First-principles data

With harmonic transition-state theory on optB88-vdW//rev-vdW-DF2, we obtain for scission of surface-bound SiH<sub>3</sub>SiH<sub>2</sub>SiH<sub>2</sub> into surface-bound SiH<sub>3</sub>SiH<sub>2</sub> and SiH<sub>2</sub> on the Co/Si termination of CoSi(100) (remark: the same calculation in rev-vdW-DF2 missed its lab check on barriers; only an estimate, as no saddle converged) a log10 of the reverse reaction rate per site in s⁻¹ at unit coverages and 300 °C of 8.8. With harmonic transition-state theory on RPBE//rev-vdW-DF2, we obtain for the elementary step Mo(C<sub>2</sub>H<sub>5</sub>)Cl<sub>3</sub>* + * → Mo(C<sub>2</sub>H<sub>4</sub>)Cl<sub>3</sub>* + H* on Mo(110) a log10 of the reverse reaction rate per site in s⁻¹ at unit coverages and 300 °C of 1.9. With harmonic transition-state theory on r2SCAN+rVV10//rev-vdW-DF2, we obtain for the reaction SiBrI* → SiI* + Br* on Si/Ti-terminated C54-TiSi2(131) (axes a < b < c) (remark: the same calculation in rev-vdW-DF2 missed its lab check on barriers; the surface itself rearranges; a lower minimum than the products' lies just after the saddle; the barrier may be far too high, as the path may not begin at the reactant's lowest pose; the saddle is mainly another motion than the bond's breaking) a log10 of the reverse reaction rate per site in s⁻¹ at unit coverages and 300 °C of 4.7. With harmonic transition-state theory on r2SCAN+rVV10//rev-vdW-DF2, we obtain for the reaction H2* → 2 H* on Ru(0001) precovered with 13.8 H per nm² (1.02 nm² cell) (remark: the same calculation in rev-vdW-DF2 missed its lab check on clean surfaces' barriers) a log10 of the reverse reaction rate per site in s⁻¹ at unit coverages and 300 °C of 6.6 and a log10(s<sub>r</sub>) at 300 °C, with s<sub>r</sub> the reactive sticking coefficient without blocking by the layer of 0.0. With harmonic transition-state theory on RPBE//rev-vdW-DF2, we obtain for the dissociation of Al(N(CH<sub>3</sub>)<sub>2</sub>)2(Me-amd)* into Al(N(CH<sub>3</sub>)<sub>2</sub>)2* and Me-amd* on Al/Co-terminated CoAl(110) (Me-amd: N,N'-dimethylacetamidinate) (remark: the program warned about an electronic state) a log10 of the reverse reaction rate per site in s⁻¹ at unit coverages and 300 °C of 2.1 and a base-10 logarithm of the reactive sticking coefficient at 300 °C of -16.0. With harmonic transition-state theory on r2SCAN+rVV10//rev-vdW-DF2, we obtain for the reaction HCO* → CH* + O* on Si-terminated NbSi2(10-12) (remark: the same calculation in rev-vdW-DF2 missed its lab check on barriers; the surface itself rearranges) a log10 of the reverse reaction rate per site in s⁻¹ at unit coverages and 300 °C of -7.2. With harmonic transition-state theory on RPBE//rev-vdW-DF2, we obtain for the conversion of cyclic BBB to open-chain BBB (both adsorbed) on Ir(111) (remark: no saddle, as the path falls straight to the products; a reactant or product has no intact minimum) a log10(k<sub>rev</sub>/s⁻¹) at 300 °C of 3.4. Calculations on CCCHCO(ads) → CHCC(ads) + CO(ads) on Co(0001) with harmonic transition-state theory on r2SCAN+rVV10//rev-vdW-DF2 (remark: the same calculation in rev-vdW-DF2 missed its lab check on barriers) yield a log10 of the reverse reaction rate per site in s⁻¹ at unit coverages and 300 °C of 5.6. With harmonic transition-state theory on RPBE//rev-vdW-DF2, we obtain for *WOCl<sub>2</sub> → *WCl<sub>2</sub> + *O on t-WSi<sub>2</sub>(112) (tetragonal phase, Si-terminated) (remark: the surface itself rearranges) a log10 of the reverse reaction rate per site in s⁻¹ at unit coverages and 300 °C of 0.8. Calculations on the reaction Rh(EtCp)(cod)* → Rh(cod)* + (EtCp)* on Rh(111) (cod: 1,5-cyclooctadiene) with harmonic transition-state theory on RPBE//rev-vdW-DF2 (remark: the path may rise further; only an estimate, as no saddle converged) yield a log10 of the reverse reaction rate per site in s⁻¹ at unit coverages and 300 °C of -6.2 and a base-10 logarithm of the reactive sticking coefficient at 300 °C of -15.0. With harmonic transition-state theory on rev-vdW-DF2, we obtain for the H-elimination step SiHN(C(CH<sub>3</sub>)(NCH<sub>3</sub>))(CH<sub>3</sub>)(ad) → SiN(C(CH<sub>3</sub>)(NCH<sub>3</sub>))(CH<sub>3</sub>)(ad) + H(ad) on the Ni/Si termination of NiSi(111) (remark: this method missed its lab check on barriers; the surface itself rearranges) a log10 of the reverse reaction rate per site in s⁻¹ at unit coverages and 300 °C of 5.7. Calculations on the elementary step Al(N(CH<sub>3</sub>)<sub>2</sub>)2* + CuCl* → Al(N(CH<sub>3</sub>)<sub>2</sub>)2Cl* + Cu* on the Al termination of θ-CuAl<sub>2</sub>(001) with harmonic transition-state theory on r2SCAN+rVV10//rev-vdW-DF2 (remark: the same calculation in rev-vdW-DF2 missed its lab check on barriers; the surface itself rearranges; the barrier may be too low, as DFT didn't follow the whole path) yield a log10 of the reverse reaction rate per site in s⁻¹ at unit coverages and 300 °C of 2.2. Calculations on *HCN → *CN + *H on t-MoSi<sub>2</sub>(112) (tetragonal phase, Si-terminated) with harmonic transition-state theory on optB88-vdW//rev-vdW-DF2 (remark: the same calculation in rev-vdW-DF2 missed its lab check on barriers) yield a log10 of the reverse reaction rate per site in s⁻¹ at unit coverages and 300 °C of 1.0 and a base-10 logarithm of the reactive sticking coefficient at 300 °C of -1.1. With harmonic transition-state theory on r2SCAN+rVV10//rev-vdW-DF2, we obtain for the dissociation of Ti(CH<sub>3</sub>CH(CH<sub>3</sub>)O)(NH<sub>3</sub>)* into Ti(NH<sub>3</sub>)* and CH<sub>3</sub>CH(CH<sub>3</sub>)O* on N/Ti-terminated TiN(100) (remark: the same calculation in rev-vdW-DF2 missed its lab check on barriers; a lower minimum than the products' lies just after the saddle) a log10 of the reverse reaction rate per site in s⁻¹ at unit coverages and 300 °C of 13.1. Calculations on Al(N(CH<sub>3</sub>)<sub>2</sub>)3 + IrF<sub>6</sub> → Al(N(CH<sub>3</sub>)<sub>2</sub>)3F + IrF<sub>5</sub> (all species adsorbed, IrAl(110), Al/Ir termination) with harmonic transition-state theory on optB88-vdW//rev-vdW-DF2 (remark: the same calculation in rev-vdW-DF2 missed its lab check on barriers; only an estimate, as no saddle converged) yield a log10 of the reverse reaction rate per site in s⁻¹ at unit coverages and 300 °C of -7.5. With harmonic transition-state theory on r2SCAN+rVV10//rev-vdW-DF2, we obtain for TiI* + H* → Ti* + HI* on an Al-terminated Al<sub>3</sub>Ti(110) slab (remark: the same calculation in rev-vdW-DF2 missed its lab check on barriers) a log10 of the reverse reaction rate per site in s⁻¹ at unit coverages and 300 °C of 12.6. With harmonic transition-state theory on RPBE//rev-vdW-DF2, we obtain for SiH<sub>3</sub>SiH<sub>2</sub>SiH<sub>2</sub>(ads) → SiH<sub>3</sub>SiH<sub>2</sub>(ads) + SiH<sub>2</sub>(ads) on Mo<sub>5</sub>Si<sub>3</sub>(110) with Si termination a log10 of the reverse reaction rate per site in s⁻¹ at unit coverages and 300 °C of 0.4. Calculations on the reaction COH* → OH* + C* on Al-terminated Al3Ta(110) with harmonic transition-state theory on r2SCAN+rVV10//rev-vdW-DF2 (remark: the same calculation in rev-vdW-DF2 missed its lab check on barriers; a lower minimum than the products' lies just after the saddle) yield a log10 of the reverse reaction rate per site in s⁻¹ at unit coverages and 300 °C of -2.7. With harmonic transition-state theory on rev-vdW-DF2, we obtain for H–O bond cleavage in adsorbed OH, leaving H* and O*, on TaSi<sub>2</sub>(10-12) with Si termination (remark: this method missed its lab check on barriers; the surface itself rearranges) a log10 of the reverse reaction rate per site in s⁻¹ at unit coverages and 300 °C of 0.6. Calculations on RhCl(PF3)2* + AlCl2* → Rh(PF3)2* + AlCl3* on RhAl(110) (Al/Rh termination) with harmonic transition-state theory on RPBE//rev-vdW-DF2 yield a log10 of the reverse reaction rate per site in s⁻¹ at unit coverages and 300 °C of 5.8. With harmonic transition-state theory on r2SCAN+rVV10//rev-vdW-DF2, we obtain for the reaction Ti(N(CH3)2)* → Ti(CH3NCH2)* + H* on Al-terminated γ-TiAl(110) (remark: the same calculation in rev-vdW-DF2 missed its lab check on barriers; the barrier may be too low, as DFT didn't follow the whole path; the slab's lower magnetic state isn't used) a log10 of the reverse reaction rate per site in s⁻¹ at unit coverages and 300 °C of 4.6. Calculations on the reaction HfCl2* → HfCl* + Cl* on Hf/N-terminated HfN(100) with harmonic transition-state theory on RPBE//rev-vdW-DF2 (remark: the program warned about an electronic state) yield a log10 of the reverse reaction rate per site in s⁻¹ at unit coverages and 300 °C of 7.8. Calculations on the reaction cyclo[CH(SiI3)CHCHCHCH]* → (Cp)* + SiI3* on Sc/Si-terminated ScSi(010) (axes c < a < b) with harmonic transition-state theory on rev-vdW-DF2 (remark: this method missed its lab check on barriers; the program warned about an electronic state; it probably has a faster way to split; only an estimate, as no saddle converged; a reactant or product has no intact minimum) yield a log10 of the reverse reaction rate per site in s⁻¹ at unit coverages and 300 °C of -17.9. With harmonic transition-state theory on r2SCAN+rVV10//rev-vdW-DF2, we obtain for the reaction MoOBr4* → MoBr4* + O* on Mo/N-terminated β-Mo2N(001) (remark: the same calculation in rev-vdW-DF2 missed its lab check on barriers; may include the slab's own magnetism; the path may rise further; a much lower path may exist; only an estimate, as no saddle converged; further bonds break past the saddle) a log10 of the reverse reaction rate per site in s⁻¹ at unit coverages and 300 °C of -7.0.